Task: estimate the r2SCAN result for YCo2S [P4mm] (without spin polarization).
Answer: bulk modulus B 126 GPa

Q: What does r2SCAN give for TaGeAs [I4mm]?
A: The bulk modulus B is 154 GPa.

Task: estimate the r²SCAN+rVV10 result for KNa4BiO5 [C2/m].
Answer: bulk modulus B 41 GPa

Task: estimate the r2SCAN result for NaNO3 [P-1].
Answer: bulk modulus B 21 GPa
As measured, NaNO3 (nitratine, R-3c) has a bulk modulus of 25.8 GPa (single crystal, diamond-anvil single-crystal XRD).